rev-vdW-DF2//r2SCAN+rVV10 run on bare Co(0001), reaction Cl* + H* → HCl (ligand's removal by adsorbed hydrogen; following HCl → Cl* + H*), 0.84 nm² cell (remark: not checked against measurements) finished: reaction energy (to the separated products) = 1.98 eV, reaction energy (to the adsorbed products, before desorption) = 1.77 eV, desorption energy of the gaseous product = 0.22 eV
BEEF-vdW on rev-vdW-DF2 geometries run on hydroxylated (0001) surface of α-quartz SiO₂ (geminal silanols, 9.7 OH/nm²), ordered monolayer of the aminosilane C15H36N2Si (O-H* + R-SiMe2(NMe2) → O-SiMe2R* + HNMe2, R = 11-aminoundecyl), molecular coverage 1.95 nm⁻², 2 per periodic cell (remark: this kind of calculation missed its lab check; such changes were mostly too negative) finished: change in work function on coating (the step in the vacuum level, with no band bending) = -0.85 eV
r2SCAN molecular dynamics run on β-Si₃N₄(0001) with 6.0 Si–H bonds and 6.0 NH groups per nm², recoil ejection of N from the surface, N sitting 1.01 Å below the top atom, 3-fold coordinated to substrate Si, kicked straight out along the normal, lateral cell area 1.50 nm², 0 K (remark: not checked against measurements) finished: outward kinetic energy left to the N once it has escaped (estimated after a recoil of 13.16 eV) = 0.04 eV, outward kinetic energy left to the N once it has escaped (estimated after a recoil of 13.88 eV) = 0.81 eV, outward kinetic energy left to the N once it has escaped (estimated after a recoil of 15.9 eV) = 2.94 eV
PBEsol run on Mn diffusion along the coincidence interface of Rh(111) with β-Si₃N₄(0001), commensurate 25:3 interface supercell, rotated 30°, Si₃N₄ strained 2%/2% (remark: the same calculation in r2SCAN missed its lab check; an idealized interface) finished: energy of the substitutional Mn above the most stable state of Mn there = 0.00 eV, energy of the pair of substitutional Mn and a vacancy on Rh sites above the most stable state of Mn there = 0.68 eV, energy of the Mn interstitial or interstitialcy above the most stable state of Mn there = 0.68 eV
r2SCAN run on amorphous phase of In-Ga-Zn-O with 1:4:1 cation stoichiometry, O atom (bonded to 3 Ga; 2.32 Å from the defect) at interstitial H (charge +1; as a hydroxyl; nearest metals Ga at 2.4 Å, Ga at 2.4 Å, Ga at 2.7 Å, In at 3.1 Å and Ga at 3.1 Å) (remark: not checked against measurements; a learned potential made the glass; without the cell's charged background, about 0.2 eV higher per unit of positive charge; with the core hole its sign may differ) finished: initial-state O 1s binding-energy shift (relative to its element's mean in the defect-free film) = -0.11 eV, initial-state O 1s binding-energy shift (relative to the same atom without the defect) = 0.26 eV
r2SCAN+rVV10 run on a bilayer of α-In2Se3-type Al2Se3 (fourfold side down) with its upper layer shifted 1/6 of the cell's long diagonal from AbBcA AcCbA stacking, sites lettered from the bottom, anions in capitals, AbBcA BaAcB is at 1/3 (remark: not checked against measurements; rough, as the gap is nearly or fully closed) finished: energy relative to AbBcA BaAcB stacking = 39.67 meV per unit cell, interlayer spacing between the facing atomic planes = 3.655 Å, electrostatic potential step (vacuum above minus below) = -3807.6 mV
r2SCAN+rVV10//rev-vdW-DF2 run on SiClN(CH₃)₂* on ScSi(010) (Sc/Si termination, cell with c < a < b) (remark: the same calculation in rev-vdW-DF2 missed its lab check; some starts fell apart, so it may be short-lived) finished: formation energy (against CH4(g), NH3(g), SiH4(g), HCl(g) and H2(g)) = -0.25 eV
r2SCAN + T-matrix and Boltzmann transport run on β-gallium(III) oxide, Nb on the Ga site, six-fold coordinated Ga site, charge +1, 1 unpaired spin, without free-carrier scattering, 1e20 cm⁻³ (remark: this method missed its lab check on dopants that give free carriers; the defect's scattering is probably a little low; leaves out scattering by the defect's spin or reorientation) finished: mean phonon-defect scattering rate from the force-constant change alone (1.5 THz) = 0.51 ns⁻¹, mean phonon-defect scattering rate from the force-constant change alone (2 THz) = 2.8 ns⁻¹, mean phonon-defect scattering rate from the force-constant change alone (3 THz) = 35 ns⁻¹, mean phonon-defect scattering rate from the force-constant change alone (4 THz) = 42 ns⁻¹, mean phonon-defect scattering rate from the force-constant change alone (6 THz) = 28 ns⁻¹
ωB97M-V//ωB97X-D3(BJ) run on gaseous Ti(NHtBu)(OMe)2, name: (tert-butylamido)dimethoxotitanium (remark: not checked against measurements) finished: adiabatic ionization energy = 6.36 eV
rev-vdW-DF2 run on adsorbed Nb cluster of size n = 6 on an isolated MoS₂ monolayer with a 1/16 fraction of S vacancies in its top S plane, unreacted with the surface (remark: the same calculation in r2SCAN+rVV10 missed its lab check; rests on an intact structure that is metastable against reacting with the surface; the flat form isn't level) finished: energy of the heaped or upright form less the flat-lying form = -1.41 eV
rev-vdW-DF2 run on reaction Al(CH3CH(CH2)CH3)2Cl* → Al(CH3CH(CH2)CH3)2* + Cl* on Al/Cu-terminated θ-CuAl2(101) (remark: this method missed its lab check) finished: activation barrier from the adsorbed reactant = 0.06 eV, energy of the transition state relative to the gas-phase reactant = -1.48 eV
r2SCAN run on substitutional Cl at the O site in a-InGaZnO with In:Ga:Zn = 5:1:3, O site, original bond lengths 1.99 Å (Zn), 2.05 Å (In), 2.09 Å (In) (remark: a learned potential made the glass; not checked against measurements; one site in one model; includes a lasting rearrangement of the glass) finished: Fermi level, counted upwards from the conduction band minimum, at which the ion takes two electrons and parts into a neutral O vacancy and a distant ion (charge +1) = 0.94 eV